Calculated properties

- tetragonal Al2BP3 (space group I-4m2): PET-OMat-S (machine-learned potential) volume per atom 17.6 A^3/atom